First-principles data

PET-MAD (a learned potential, repeats: 2x2x1) predicts that O hopping along Si¹⁺-CH2(for O)-Si³⁺ at a Si(001)/SiO2 interface, model B (across 31: Si-O-Si 167°) at +7.0% strain has a reaction energy ΔE for the diffusion step of -0.461 eV and a migration barrier E<sub>m</sub> of 2.80 eV.

PET-MAD (a learned potential) gives oxygen adsorbed on Re(0001) strained by +2% an O adatom adsorption energy (1/4 ML) of -5.08 eV, an incremental adsorption energy of O from 1/4 to 1/2 ML coverage of -4.87 eV, an energy of adsorption of additional oxygen from 1/2 up to 1 monolayer coverage of -3.93 eV and an O–surface stretching frequency at 1/4 ML of 531 1/cm.

BEEF-vdW (VASP) predicts that oxygen adsorbed on Cu(111) strained by +3% has an O adatom adsorption energy (1/4 ML) of -1.49 eV, an incremental adsorption energy of O from 1/4 to 1/2 ML coverage of -0.32 eV, an energy of adsorption of additional oxygen from 1/2 up to 1 monolayer coverage of 0.965 eV, a work function shift at 1/4 ML coverage of 1.11 eV and an O–surface stretching frequency at 1/4 ML of 414 1/cm.

PET-MAD (a learned potential, unrelaxed) predicts that substitutional Sn on Si site 9 (6 Ti and 3 Si neighbors) in the film of the amorphous Ti<sub>0.50</sub>Si<sub>0.50</sub>/Si contact (sample 1) has an energy of segregation from the bulk of 0.667 eV.

LDA (SIESTA, on a learned potential's structure, single-ζ) gives the Cu Σ5(210) GB with interstitial C (site 2) and substitutional O (large-volume site) a specific resistance γ<sub>R</sub> of 1.047 fΩ m².

r2SCAN meta-GGA gives a Σ3(111) boundary in iridium containing an interstitial carbon impurity at site 1 a mean segregation energy ΔE<sub>seg</sub> per point defect of -0.484 eV, a grain boundary energy of -1.04 J/m2, a volume expansion per unit boundary area of 0.923 Å and a specific resistance γ<sub>R</sub> of 0.4975 fΩ m².

r²SCAN (VASP, relaxed) gives the S-on-Ge defect in atomic layer 3 (site 3, next to 3 Ge and 1 Si atoms) of the Si<sub>0.5</sub>Ge<sub>0.5</sub>/amorphous Ti<sub>0.33</sub>(Si,Ge)0.67 junction, sample 4 an energy of segregation from the bulk of -0.81 eV, a ΔΦ<sub>Bn</sub> of -0.220 eV and a volume change on adding the dopant of 1.67 Å^3.

the mean of r²SCAN and BEEF-vdW gives oxygen adsorbed on Pd(111) strained by -4.8% an O adatom adsorption energy (1/4 ML) of -1.02 eV, a work function shift at 1/4 ML coverage of 0.57 eV and an energy to exchange the top two layers with adsorbed oxygen of 0.00 eV per atom.

a tunnelling model on HSE06 + SOC predicts that Se for Si in plane 2 (site 2, with 2 Ti and 3 Si as neighbours) at a contact of amorphous Ti0.50Si0.50 on Si, sample 14 has a log10(contact resistivity in ohm-cm²) of -8.79.

PET-MAD (a learned potential) gives C hopping along NH(for O)-Si⁴⁺-O in amorphous SiO2 with an oxygen vacancy (around 63: Si-O-Si 127° and 147°) a reaction energy ΔE for the diffusion step of 0.327 eV and a migration barrier E<sub>m</sub> of 1.44 eV.

HSE06 hybrid DFT gives O diffusion via Ge(Si⁰ site)→Si²⁺→BH(O site) in Si(001)/SiO<sub>2</sub> interface model A (entry 20, d(Si–Si) = 2.36 Å, ∠Si–O–Si = 139°) a reaction energy ΔE for the diffusion step of -1.51 eV and a migration barrier E<sub>m</sub> of 1.44 eV.

PET-MAD (a learned potential, unrelaxed) gives Se for Si in plane 1 (site 1, with 2 Ge and 2 Si as neighbours) at a contact of amorphous Ti0.50(Si,Ge)0.50 on Si0.5Ge0.5, sample 11 an energy of segregation from the bulk of -0.854 eV.